formula  case  theory  remark  ΔE_ads before reaction (negative if bound) [eV]  reaction energy ΔE_r from the isolated reactants to the product [eV]
bare monoclinic HfO2(001)  etch step CHF3(g) → CHF2 (on 1 Hf and 1 O) + F (on 2 Hf) (CHF3 breaking its C-F bond), 1.06 nm² cell  HSE06-D3(BJ)//r2SCAN+rVV10  not checked against measurements; the surface is metastable, as it has a lower form  -0.51  -3.06